Simulation summary

- hydroxylated α-Al2O3(0001) slab carrying 15.3 bridging OH groups per square nanometre, reaction O-H* + O-In(OH)2* → (O)2In(OH)* + H2O (condensation; following O-H* + InMe3 → O-InMe2* + CH4 and then O-InMe2* + H2O → O-InMe(OH)* + CH4 and then O-InMe(OH)* + H2O → O-In(OH)2* + CH4; the grafted In is bonded to one O and two OH of the surface), lateral cell size 1.37 nm²: r2SCAN+rVV10 slab HOMO energy vs. vacuum after reaction (any gas-phase product removed) -5.69 eV, energy of the slab's lowest unoccupied state relative to the vacuum level after reaction and removal of any gas-phase product -1.87 eV, Δμ_z per cell (z outward, surface after the step minus surface before, any gaseous product removed) 0.04 e Å
- H-covered Ge(111) with one adatom bound to each topmost Ge, etch step (*Ge)SiF3 + HF(g) + H2O(g) → *GeH + H2O(g) + SiF4(g) (HF breaking the last Si-Ge back bond, with H2O as the proton's relay), 1.25 nm² slab model: r2SCAN+rVV10 (remark: its k-points omit Γ, so the gap may be too wide) highest occupied level of the slab relative to the vacuum level before reaction -5.08 eV, slab conduction band minimum (CBM) including surface states, relative to vacuum, before reaction -3.59 eV
- hydroxyl-covered β-phase Ga2O3(010), terminal OH 5.8 nm⁻², bridging OH 5.8 nm⁻², etch step HF(g) → F (on 1 Ga) + H (on 1 O) (HF splitting its H-F bond, starting over Ga and O), 1.37 nm² slab model: r2SCAN+rVV10 highest occupied level of the slab relative to the vacuum level before reaction -6.92 eV, slab conduction band minimum (CBM) including surface states, relative to vacuum, before reaction -3.52 eV, out-of-plane dipole change per cell at the transition state (relative to the surface before reaction, positive outwards) -0.14 e Å
- m-ZrO2(001) with a bridging OH density of 7.5 nm⁻², etch step *Zr + *OH + HF(g) + H2O(g) → *Zr-F + H2O(g) + H2O(g) (HF turning OH into H2O, with H2O as the proton's relay), 1.07 nm² slab model: r2SCAN+rVV10 highest occupied energy level of the slab relative to vacuum after the reaction step and removal of any gaseous product -7.10 eV, slab LUMO energy vs. vacuum after reaction, with any gas-phase product removed -2.81 eV, Δμ per cell along the outward normal (final minus initial surface, any gaseous product removed) -0.08 e Å
- bare TiO2 anatase (101), reaction AlCl3 → AlCl2* + Cl* (dissociative adsorption), lateral cell size 1.16 nm²: r2SCAN+rVV10 highest occupied level of the slab relative to the vacuum level before the reaction -7.86 eV, lowest unoccupied orbital energy of the unreacted slab on the vacuum scale -4.97 eV, change in the supercell's outward dipole moment upon forming the adsorbed products from the surface before the step -0.56 e Å
- amorphous Si3N4 with 4.3 NH2 and 4.3 NH per nm², etch step (*N)SiF3 + HF(g) → *NH + SiF4(g) (HF breaking the last Si-N back bond, with a neighbouring group of the surface as the proton's relay; once the site has reacted with 2 HF), at the Si that starts bonded to F at 1.58, F at 1.58, F at 1.58 and N at 1.67 Å, whose 1.67 Å bond breaks, 1.16 nm² cell: r2SCAN+rVV10 (remark: one patch of a glass that a learned potential made; one site of one small amorphous model; the surface is metastable, as it has a lower form) highest occupied level of the slab relative to the vacuum level before reaction -5.13 eV, slab conduction band minimum (CBM) including surface states, relative to vacuum, before reaction -1.17 eV
- H-covered Si0.5Ge0.5(100) surface (2×1, 1 H on each dimer atom), etch step (*Ge)(*Si)(*SiH)GeH + H2O2(g) → (*Ge)(*SiH)GeH(OH) + *Si(OH) (H2O2 breaking the Ge-Si back bond), bond cleavage at the Ge initially bound to H (1.54 Å), Si (2.40 Å), Si (2.46 Å) and Ge (2.44 Å), the broken bond being 2.40 Å long, 1.22 nm² cell: r2SCAN+rVV10 (remark: its k-points omit Γ, so the gap may be too wide; one random arrangement of the alloy) highest occupied level of the slab relative to the vacuum level before reaction -5.06 eV, slab conduction band minimum (CBM) including surface states, relative to vacuum, before reaction -3.38 eV, highest occupied energy level of the slab relative to vacuum after the reaction step and removal of any gaseous product -4.85 eV, slab LUMO energy vs. vacuum after reaction, with any gas-phase product removed -3.13 eV
- clean GaN(10-10), etch step *GaCl2 + Cl2(g) → *GaCl2-Cl + Cl (on 1 N), where Cl is shared with Ga (Cl2 splitting its Cl-Cl bond; once the site has reacted with 2 Cl2), 0.99 nm² slab model: r2SCAN+rVV10 (remark: the reference surface relaxed to a lower form; the site starts with other ligands than the equation's) highest occupied level of the slab relative to the vacuum level before reaction -6.45 eV, slab conduction band minimum (CBM) including surface states, relative to vacuum, before reaction -4.77 eV
- bare Si(111) 2×2 surface with Si adatoms, reaction SiCl4(g) → SiCl3* + Cl* (dissociative adsorption; SiCl3 goes to the Si rest atom and Cl to the Si adatom) at an adatom and the nearest rest atom (bare Si and bare Si), lateral cell size 1.54 nm²: r2SCAN+rVV10 (remark: its k-points omit Γ, so the gap may be too wide) highest occupied level of the slab relative to the vacuum level before the reaction -5.12 eV, lowest unoccupied orbital energy of the unreacted slab on the vacuum scale -4.34 eV
- clean InP(110) slab, reaction Si2H6(g) → SiH3* + SiH3* (dissociative adsorption; SiH3 goes to the In atom and SiH3 to the P atom) at two top atoms that face each other across a trough (bare In and bare P), lateral cell size 1.47 nm²: r2SCAN+rVV10 (remark: its k-points omit Γ, so the gap may be too wide) highest occupied level of the slab relative to the vacuum level before the reaction -5.61 eV, lowest unoccupied orbital energy of the unreacted slab on the vacuum scale -3.66 eV
- bare GeO2 rutile (110), etch step CH3F(g) → CH3 (on 1 O) + F (on 1 Ge) (CH3F breaking its C-F bond), 1.07 nm² slab model: r2SCAN+rVV10 (remark: sensitive to the slab's thickness) highest occupied level of the slab relative to the vacuum level before reaction -8.28 eV, slab conduction band minimum (CBM) including surface states, relative to vacuum, before reaction -6.02 eV, out-of-plane dipole change per cell at the transition state (relative to the surface before reaction, positive outwards) 0.79 e Å